BLYP predicts that Sn<sub>3</sub>Ag<sub>2</sub>Ca (P6/mmm) (cell parameters taken from BaAg<sub>2</sub>Sn<sub>3</sub>) has a minimum optical phonon frequency ω<sub>min</sub> at the Γ point (imaginary modes negative) of -43.87 1/cm.

DFT (PBEsol) predicts that Cs2CaCd2Se4 (C2/m) (-3% biaxial strain in the (010) plane) has a minimum optical phonon frequency ω<sub>min</sub> at the Γ point (imaginary modes negative) of 47.91 1/cm, an ε<sub>∞</sub> (isotropic average) of 5.617 and an isotropically averaged refractive index n(λ → ∞) of 2.370.